Ca2ZrF8 [I-42m] was studied in r2SCAN, where its magnetic moment equals 0.00 μB per atom.
TlCuTiF7 [P-1] was studied in r2SCAN+U, where its formation energy from the elements equals -2.76 eV per atom.